Simulation summary

formula  system  method  remark  cell length a [angstrom]  b lattice parameter [angstrom]  lattice parameter c [angstrom]  cell volume per formula unit [Å^3]  maximum absolute deviation of the lattice angles α, β, γ from 90° [degrees]
anatase polymorph of TiO₂ with 1 O-site vacancy and substitution of 2 Ti by Ga per 24 formula units  most stable configuration found, cell and ions fully relaxed, P2/m symmetry, ideal anatase axes (a ≤ b)  PBEsol  not checked against measurements; its symmetry isn't settled  3.743  3.795  9.672  34.35  0.3